Calculated properties

rock-salt magnesium telluride / r2SCAN+rVV10 shifted to the HSE06 gap / absorption coefficient at 589 nm from direct transitions: 0.00 per μm / ideal solar cell efficiency for a 0.5 μm thick absorber with direct absorption only: 0.9 %
tetragonal Rb2SnBrCl5 (space group I4mm) / r2SCAN+rVV10 / average volume of rubidium atoms by Bader partitioning: 27.9 Å3 / average volume of tin atoms by Bader partitioning: 12.6 Å3 / average volume of bromine atoms by Bader partitioning: 34.9 Å3 / average volume of chlorine atoms by Bader partitioning: 31.3 Å3
monoclinic Sr5Ag intermetallic (space group C2/m) / DFT-r2SCAN / Sr–Ag nearest-neighbor distance: 3.24 angstrom / shortest Sr–Sr distance: 3.95 angstrom
rhombohedral Zr2PtAl3 intermetallic (space group R-3m) / DFT-r2SCAN / reflectivity for light of wavelength 450 nm: 47 % / reflectivity for light of wavelength 550 nm: 55 % / reflectivity for light of wavelength 633 nm: 54 % / reflectivity for light of wavelength 650 nm: 56 %
Rh3PtBi4 (space group P2/m) / DFT-r2SCAN / absorption cross section per unit volume of a small sphere in water from 400 to 700 nm: 18 μm²/μm³ / absorption cross section per unit volume of a small sphere in water from 700 to 1350 nm: 4.1 μm²/μm³
LiNbSe3 (space group Cc) / DFT-r2SCAN / effective mass of electrons at an angle of 3° to the crystallographic c axis: 1.3 m_e / electron effective mass along the b axis: 3.1 m_e / electron effective mass at 3° from the normal to the bc plane: 5.4 m_e
rhombohedral rubidium holmium selenide RbHoSe2 (space group R-3m) / r2SCAN+rVV10 / energy offset between the first and second valence bands: 0.00 eV
trigonal La6HgGe2S14 (space group P3) / DFT-r2SCAN / volume per atom: 24 Å³ per atom